Meep, on r2SCAN predicts that tetragonal PrRu2Si2 (space group I4/mmm) has a dense-line contrast of the mask of 98.5 % and a mask ΔBF between two pitches of 6.2 nm. HSE06 predicts that CdAlAsSe (space group R3m) has a formation energy from the elements of -0.67 eV per atom. r2SCAN gives the LiIn$_{2}$Ga$_{4}$ (120) surface (space group Fmmm) an electron work function of 3.98 eV. r2SCAN predicts that the (22-3) surface of ZnGeAsP (space group Cc) has a specific surface energy of 0.84 J/m². r2SCAN+rVV10 gives KBaYWO$_{6}$ (space group P4$_{2}$/mmc) a V/N of 14.4 Å³/atom. r2SCANh gives CsRb$_{2}$Hf$_{3}$Ge$_{3}$TaO$_{16}$ (space group Cmc2$_{1}$) a net magnetization of 0.00 μB/atom. Experiment gives In2Se3 (β, R-3m) a thermal conductivity of 4 W/(m K) (in the basal plane, 5 nm thick layer, micro-Raman with FEA). PBEsol gives gamma-In2Se3 (space group P61) (temperature: 300) a maximum directional κ$_{lat}$ at T = 300 K from the phonon BTE with PBEsol force constants of 1.05 W/m-K, a PBEsol-BTE mean phonon thermal conductivity at 300 K neglecting phonon-isotope scattering of 1.06 W/m-K, a 4ph share of the total scattering rate of heat-carrying phonons in a PBEsol phonon BTE calculation at 300 K of 10.0 %, a phonon mean free path at 50% cumulative lattice thermal conductivity at 300 K (BTE, PBEsol) of 51.4 nm, a phonon thermal conductivity in the a direction at 300 K from the BTE with PBEsol force constants of 1.05 W/m-K and a lattice thermal conductivity along the b axis at 300 K from the Boltzmann transport equation with PBEsol of 1.05 W/m-K. r2SCAN gives BePdO$_{2}$ (space group P4$_{2}$/mmc) a shear modulus of 79 GPa and a Young's modulus (Y) of 210 GPa. Boltzmann equation in PET-MAD, on a structure that the potential relaxed and DFT didn't gives Ag$_{2}$CdSnSe$_{4}$ (space group I$\bar{4}$) (temperature: 300) a phonon ⟨Γ/ω⟩ at 300 K (MLIP, BTE) of 8.75 %. r2SCAN+DMFT at 600 K with a fixed double counting gives Ta6Co16Si7 (space group Fm-3m) (double counting: fixed, bands: r2scan, kelvin: 600) a relative change in ρ at one-tenth of the assumed scattering rate of 61 %. HSE06 predicts that Ba$_{2}$Hf$_{7}$O$_{16}$ (space group R$\bar{3}$) has a calculated lowest direct bandgap of 5.93 eV. r2SCAN predicts that the Sc$_{2}$Zr$_{3}$N$_{6}$ (10$\bar{1}$) surface (space group C2/m) has an ionization potential (IP) of 4.26 eV.